First-principles data

amorphous InGaZnO4 generated with a cooling rate of 270 K/ps, Zn atom (with a share of the trapped electrons; neighbours O at 1.98, 2.17 and 2.20 Å; nearest metal In at 2.58 Å; 1.57 Å from the defect) at an O vacancy with one H 3.0 Å away (charge -1; as H on metal; the missing O was bonded to 1 In, 1 Ga and 1 Zn; the metals nearest to the vacant site are Zn at 1.6 Å, In at 2.0 Å, Ga at 2.5 Å, Zn at 3.1 Å and Zn at 3.5 Å) by LAK ΔSCF on r²SCAN geometries (remark: not checked against measurements; a learned potential made the glass; it may ionize in a larger cell; metals trap two of the electrons, and in HSE06 such forms are almost never as stable as charge +1; includes a lasting rearrangement of the glass; without the cell's charged background, about 0.2 eV higher per unit of positive charge) -> Zn 2p binding energy relative to the average for zinc in the defect-free film -0.03 eV
lone Cu adatom on the Mn-alloyed Al(111) surface, with Mn in 25% of top-layer sites by GGA-PBEsol (remark: the same calculation in r2SCAN+rVV10 missed its lab check on metal adatoms; the adatom is metastable, as it's lower once it enters or rearranges the surface; the adatom is partly embedded, or the surface buckles under it; the added element's arrangement is assumed) -> E_ads (vs. isolated atom, negative = bound) -3.976 eV
beta-silicon nitride, germanium-on-silicon substitution next to an oxygen-on-nitrogen substitution, energetically preferred configuration in each charge state by r²SCAN (remark: not checked against measurements) -> E(+/-) - E_VBM 2.28 eV, linear pressure coefficient of ε(+1/-1) − E_VBM 4 meV/GPa, ∂(E_CBM − ε(+1/-1))/∂P 10 meV/GPa
Ru in P63/mmc, cleavage through a sheet of Y on Ru sites in the (0001) plane, 3.95 Y per nm² or 1 per 4 primitive cells of the plane, neutral cell, cut between atomic planes 2.13 Å apart by PBEsol on rescaled r²SCAN geometries (remark: not checked against measurements) -> ideal work of separation to form two relaxed surfaces 4.31 J/m²
atomic C on the Si-terminated MnP-type RhSi(011) surface, lattice parameters ordered b < a < c, 1.3 atoms nm⁻² C, most stable position by rev-vdW-DF2 -> height of the carbon atom over the uppermost atoms of the pristine surface 0.83 Å, shortest C–Si distance 1.84 Å, shortest C–Rh distance 2.17 Å, Bader net atomic charge Q(C) -1.57 e
Ni atom dissolved interstitially in amorphous ZrSiO4, charge state 0, averaged over cells by r²SCAN (remark: a learned potential made the glass) -> Bader charge of Ni at the start of migration 0.29 e, total magnetization at the starting point of the migration path 0.0 μB, nearest-neighbor distance of Ni in the initial state of migration 1.82 Å, strain energy of the glass in the initial state of migration 0.82 eV
isolated Mo atom on Pt(111) precovered with 1/4 monolayer of S by GGA-PBEsol (remark: the same calculation in r2SCAN+rVV10 missed its lab check on metal adatoms; the adatom is metastable, as it's lower once it enters or rearranges the surface; the added element's arrangement is assumed) -> E_ads (vs. isolated atom, negative = bound) -5.078 eV
rhodium (Rh) in Fm-3m, no. 225, brittle cleavage along a (111) sheet of Ir solutes occupying Rh lattice sites, 1 Ir per 4 primitive in-plane unit cells (planar density 4.0 × 10¹⁴ cm⁻²), electrically neutral cell, fracture plane between layers initially 2.19 Å apart by r²SCAN (remark: not checked against measurements) -> change in unrelaxed cleavage energy per Ir atom with respect to the pristine crystal 0.16 eV, critical cleavage stress σc for rigid separation 35.9 GPa, relative change in maximum cleavage stress compared with the pristine crystal 4.0 %
the gas-phase ligand exchange WH3Cl2 + SiH4 → WH4Cl + SiH3Cl by transition-state theory with Eckart tunneling on ωB97M-V//ωB97X-D3(BJ) (remark: not checked against measurements; strong spin-orbit coupling is left out) -> log10 of the high-pressure-limit rate constant (cm³ molecule⁻¹ s⁻¹) at 100 °C -23.2, log10 of the high-pressure-limit rate constant (cm³ molecule⁻¹ s⁻¹) at 200 °C -21.1, log10 of the high-pressure-limit rate constant (cm³ molecule⁻¹ s⁻¹) at 300 °C -19.7, log10 of the high-pressure-limit rate constant (cm³ molecule⁻¹ s⁻¹) at 400 °C -18.7
Si-Si cleavage by HF2⁻(aq) in SiGeSn modeled as the Si(SiH3)(SnH3)(OH)-SiH3 cluster, associative pathway, 3 additional explicit waters, etchant concentration 1 mol/L by ωB97M-V/SMD//B3LYP-D4 (remark: this method missed its lab check) -> ΔE_elec of the first intermediate (adduct) vs. separated reactants -40.5 kJ/mol, electronic energy of the second intermediate (bond cleaved, new group on the central atom) relative to the separated reactants 7.8 kJ/mol, relative electronic energy of TS3 (H transfer, separated reactants set to zero) 12.5 kJ/mol
W2N in I41/amd, Cr migration by the interstitial mechanism by r²SCAN -> QTAIM (Bader) net atomic charge of Cr at the saddle point 0.46 e, local magnetic moment on Cr in the transition state 0 μB, V_rel (saddle point) 18.0 Å³, closest Cr-N contact in the saddle-point configuration 2.07 Å, closest Cr-W contact in the saddle-point configuration 2.14 Å
alpha-Al2O3 in R-3c, Cr on Al's site, charge -2, spin 5/2, about C3 symmetry, nucleus: Al with 6 O at 1.78 to 2.00 Å, 3.85 Å from the atom with the most spin, mean of 3 alike by HSE (remark: the isotropic part lacks core polarization) -> smallest-magnitude principal value of the ²⁷Al hyperfine tensor 0.93 MHz, intermediate-magnitude principal value of the ²⁷Al hyperfine tensor 1.08 MHz, principal ²⁷Al hyperfine coupling of largest magnitude 2.02 MHz
germanium nitride (Ge3N4) in P6_3/m, no. 176, β-Si3N4 prototype, stretched along [2-1-10] with all other strains free to relax by GGA-PBEsol (remark: the same calculation in r2SCAN missed its lab check; the crystal gives way abruptly) -> ideal strength in tension (first peak of the true stress vs. strain curve) 33.5 GPa
unpassivated MgO(100) surface, etch step *Mg + *OH + HBr(g) → *Mg-Br + H2O(g) (HBr turning OH into H2O; once the site has reacted with 1 HBr), simulation box with 1.41 nm² in-plane area by HSE06-D3(BJ)//r²SCAN+rVV10 (remark: not checked against measurements; a barrierless path may exist; a higher saddle may lie on the way; includes a rearrangement after desorption) -> largest forward energy span between any two states of the reaction profile, including desorption 1.06 eV
HZO (HfZrO4) in Cmmm, no. 65, lanthanum-on-zirconium substitution by HSE -> off-center distance of the La dopant, charge state +1 0.45 Å
a-In–Ga–Zn–O with cation ratio In:Ga:Zn = 3:2:1, 24 Ga atoms, sample 4, generated by quenching, no defect introduced by HSE06 on r²SCAN geometries (remark: such values missed their lab check; a learned potential made the glass) -> absolute gallium-71 quadrupolar coupling C_Q averaged over all gallium atoms 18.5 MHz, average absolute nuclear quadrupole coupling constant (C_Q) of ⁷¹Ga for the 14 sites with 4-fold oxygen coordination 15.8 MHz, average absolute nuclear quadrupole coupling constant (C_Q) of ⁷¹Ga for the 10 sites with 5-fold oxygen coordination 22.4 MHz